First-principles data

At the HSE06 level, Ga₃IrSeS₂ in Cm, No. 8 shows a theoretical direct band gap of 2.73 eV.
At the HSE06 level, BaSn₂O₅ in Cmmm, No. 65 shows a theoretical direct band gap of 2.87 eV, a D_calc of 6.94 g/cm3 and a decomposition energy ΔEd (compound minus competing phases) of 114 meV per atom.